At the r2SCAN+rVV10 level, rubidium gadolinium yttrium sulfide (Rb2GdYS4) (P-3m1, No. 164) shows a magnetic moment of 0.00 μB/atom.
At the r²SCAN level, the Cu-Ag compound Cu5Ag3 (P4/mmm, No. 123) shows a states at the Fermi level per eV per atom of its element (Cu 3d) of 0.097 and a states at the Fermi level per eV per atom of its element (Ag 4d) of 0.042.
At the r²SCAN level, the Ho-Co-Ga compound Ho4Co3Ga16 (P4/mmm, No. 123) shows a formation energy of -0.52 eV/atom.
According to r2SCAN+U, zinc iron indium oxide (Zn3FeInO6) (R3m, No. 160) has an electron effective mass of 1.20 m_e.